DFT results

formula  space group  case  method  result
Hf4CN3 (11-20) surface  R-3m  d_slab = 4.8 Å  PBEsol  work function 3.65 eV
Al6VGaO12  R3  -  SevenNet-l3i5 (machine-learned potential)  volume 9.2 Å³/atom